Computed values

Al(acac)Cl adsorbed on Al-terminated NiAl(100), acac: acetylacetonate by rev-vdW-DF2 → shortest interfacial C–Al bond, adsorbate C to surface Al 2.07 Å, shortest interfacial O–Al bond, adsorbate O to surface Al 1.83 Å, largest Al-C bond length inside the adsorbate 2.45 Å, largest C-C bond length inside the adsorbate 1.52 Å, aluminum–oxygen bond length in the adsorbate 1.82 Å, carbon–oxygen bond length in the adsorbate 1.62 Å
CH3 adsorbed on Al/Rh-terminated RhAl(110) precovered with 8.9 C per nm², 1.01 nm² cell by rev-vdW-DF2 (remark: the surface itself rearranges; the layer rearranges into a lower form than its reference; the layer has a lower arrangement that the search missed; may include a further rebuilding of the surface; the layer is metastable) → shortest interfacial C–Al bond, adsorbate C to surface Al 1.96 Å, carbon–hydrogen bond length in the adsorbate 1.10 Å
CH2CHCCH adsorbed on the Al-terminated Ni2Al3(10-11) surface by rev-vdW-DF2 → shortest interfacial C–Al bond, adsorbate C to surface Al 2.01 Å, largest C-H bond length inside the adsorbate 1.11 Å, largest C-C bond length inside the adsorbate 1.50 Å
AlN(0001) with three F for every four top Al atoms and adsorbed CO, coverage 1.00 per nm², intact by r²SCAN+rVV10 (remark: the slab has an unscreened polarization field; a bond of the surface opens) → closest bonding distance of adsorbate C to surface Al 2.12 Å, largest change in C–O bond distance upon adsorption -0.011 Å